Computed values

Crystal  Space group  Case  Functional  Result
CuNiO₄  -  2D form, biaxial in-plane strain ε = +2%  DFT-PBEsol  mean NN distance 1.864 Å; geometric thickness (center to center of the outermost atoms) 1.920 Å; shortest Ni–neighbor distance in the first coordination shell 1.851 Å; longest Ni bond length in the first coordination shell 1.867 Å
MgZn₂S₃  Cc, no. 9  +1.8% [001]/[010] shear strain  DFT (LDA)  mean NN distance 2.316 Å; shortest Zn–neighbor distance in the first coordination shell 2.295 Å; longest Zn bond length in the first coordination shell 2.313 Å